First-principles data

MACE-MPA-0 (machine-learned potential) predicts that α-cristobalite GeO2 (P41212) has a formation enthalpy of -1.8 eV atom⁻¹. In the lab, GeO2 (phase not stated) shows a formation enthalpy of -538 kJ/mol (298 K).